Calculated properties

- wurtzite aluminum nitride, Mg-C pair (Mg$_{Al}$–C$_{N}$), charge -1, spin 1/2, about C3v symmetry, nucleus: Al with 3 N at 1.89 to 1.92 Å and 1 C at 1.91 Å, 1.91 Å from the atom with the most spin, mean of 3 alike: r2SCAN on HSE06 geometries ²⁷Al nuclear quadrupole coupling constant (NQCC) -7.15 MHz, net spin within the atom's Voronoi cell 0.006 electrons
- theta-aluminum oxide, oxygen divacancy (V$_{O}$–V$_{O}$), charge -1, spin 1/2, on the O site with 3 Al at a mean 1.83 Å and the O site with 3 Al at a mean 1.79 Å, about C1 symmetry, nucleus: Al with 3 O at 1.79 to 1.84 Å, 3.15 Å from the atom with the most spin: HSE06 ²⁷Al nuclear quadrupole coupling constant (NQCC) 12.3 MHz, quadrupole asymmetry parameter 0.87, net spin within the atom's Voronoi cell 0.137 electrons, s contribution to the site's PAW-sphere spin magnetisation 0.036 electrons, l = 1 component of the spin population in the atom's PAW sphere 0.031 electrons, integrated d spin density inside the atomic PAW sphere 0.008 electrons
- diamond (carbon), Be-Al pair (Be$_{C}$–Al$_{C}$), charge 0, spin 1/2, about Cs symmetry, nucleus: Al with 6 C at 1.87 to 2.22 Å and 1 Be at 1.94 Å, part of the defect, 1.97 Å from the atom with the most spin: HSE06 (remark: the sign means little, as η is near 1) ²⁷Al nuclear quadrupole coupling constant (NQCC) 10.6 MHz, quadrupole asymmetry parameter 0.91
- rutile titania (space group P4$_2$/mnm, no. 136), F-Al pair (F$_{O}$–Al$_{Ti}$), charge +1, spin 1/2, about C1 symmetry, nucleus: Al with 5 O at 1.85 to 1.94 Å and 1 F at 1.92 Å, part of the defect, 1.94 Å from the atom with the most spin: HSE06 (remark: the sign means little, as η is near 1) ²⁷Al nuclear quadrupole coupling constant (NQCC) 3.76 MHz, quadrupole asymmetry parameter 0.97
- hafnon (hafnium orthosilicate), B-Al pair (B$_{Si}$–Al$_{Si}$), charge -1, spin 1/2, about Cs symmetry, nucleus: Al with 4 O at 1.72 to 1.73 Å, part of the defect, 3.2 Å from the atom with the most spin: r2SCAN on HSE06 geometries ²⁷Al nuclear quadrupole coupling constant (NQCC) -8.93 MHz, net spin within the atom's Voronoi cell -0.001 electrons
- HfO2 (space group Pca21), Al on Hf's site next to Y on Hf's site, charge -1, spin 1/2, about C1 symmetry, nucleus: Al with 6 O at 1.90 to 2.04 Å, part of the defect, 1.9 Å from the atom with the most spin: r2SCAN on HSE06 geometries (remark: this charge is never the stable one; the electron may be partly the host's own) ²⁷Al nuclear quadrupole coupling constant (NQCC) -4.57 MHz, net spin within the atom's Voronoi cell -0.010 electrons
- α-quartz germania, Si-Al pair (Si$_{Ge}$–Al$_{Ge}$), charge +1, spin 1, about C1 symmetry, nucleus: Al with 4 O at 1.68 to 1.84 Å, part of the defect, 1.84 Å from the atom with the most spin: PBEsol on HSE06 geometries ²⁷Al nuclear quadrupole coupling constant (NQCC) -14.9 MHz, net spin within the atom's Voronoi cell -0.014 electrons